compound & symmetry & experimental value & theory & result \\
\hline
YCoP & I4$_1$md & - & r2SCAN & (ρλ)_max (worst transport axis) 22.0 ×10⁻¹⁶ Ω m²; current spin polarization 31 % \\
LiPaO$_3$ & Pnma & - & HSE06 & calculated smallest valence-to-conduction band separation at the same k-point 4.40 eV; calculated band gap with SOC 4.21 eV; calculated minimum direct band gap with spin-orbit coupling 4.21 eV \\
Mg$_2$IrAl$_3$ & R$\bar{3}$m & - & r2SCAN & E$_f$ -0.4 eV atom⁻¹ \\
AsS (arsenic(II) sulfide) & Pbcn & AsS (realgar, P21/c): refractive index 2.68 (biaxial crystal), size of the birefringence 0.166 (at 589 nm) & r2SCAN+rVV10 shifted to the HSE06 gap & n$_∞$ 3.12; clamped-ion dielectric permittivity ε(∞) 9.75; n at 589 nm 3.60; Δn (long-wavelength limit) 0.246; birefringence at 589 nm 0.618; direct-transition absorption onset at α = 1 × 10⁴ cm⁻¹ 1.37 eV \\
U$_2$RhC$_2$ & I4/mmm & - & r2SCAN & interband part of Im ε(ω) at a photon energy of 0.5 eV 49; interband part of Im ε(ω) at a photon energy of 0.75 eV 45; interband part of Im ε(ω) at a photon energy of 1 eV 35; interband part of Im ε(ω) at a photon energy of 1.25 eV 31; interband part of Im ε(ω) at a photon energy of 1.5 eV 22; interband part of Im ε(ω) at a photon energy of 2 eV 20 \\
La$_5$Fe$_2$Te$_2$ & Cmce & - & r2SCAN+rVV10 & NN Fe–Fe separation 2.47 Å; La–Fe nearest-neighbor distance 3.06 Å; La–Te nearest-neighbor distance 3.33 Å \\
NiSbF & Pmmn & - & r2SCAN & real part of the dielectric constant at a wavelength of 633 nm 0.22; imaginary dielectric function ε$_2$(633 nm) 14 \\
YSb$_3$ & Pmm2 & - & r2SCAN+rVV10 & mean ε2 over 800–2500 nm (interband only, no Drude term) 39 \\
La$_2$ScInO$_6$ & P2$_1$/c & - & r2SCAN & hole band mass in a direction inclined at 16° to [001] 1.3 m_e; m*$_h$,b 1.4 m_e; hole mass 16° off the bc-plane normal 1.6 m_e \\
SrCaFe$_2$O$_5$ & Pna2$_1$ & - & r2SCAN+U & cell volume per atom 13 Å^3/atom \\
Cs2CeMg3Cl12 & R-3m & - & HSE06 & calculated energy band gap 2.2 eV \\
V$_8$CN$_2$ & C2/m & - & r2SCAN & (ρλ)_max (worst transport axis) 17.3 ×10⁻¹⁶ Ω m² \\